tetragonal barium gold phosphide BaAuP (I4̄m2)
functional: HISS
elastic constant C44: 26.78 GPa
ν (Hill average): 0.282
longitudinal acoustic velocity (polycrystalline average): 3.683 km/s
S-wave velocity of the polycrystalline material: 2.029 km/s
elastic-constant Debye temperature T_D: 228.6 K

hexagonal Mg-Cd-Cu-Sn compound MgCdCu₃Sn (P6₃mc), on the lattice of MgCdCu3Ga
functional: PET-OMAD-S (machine-learned potential)
elastic constant C44: 30.40 GPa
ν (Hill average): 0.375
longitudinal acoustic velocity (polycrystalline average): 4.913 km/s
S-wave velocity of the polycrystalline material: 2.197 km/s
elastic-constant Debye temperature T_D: 303.4 K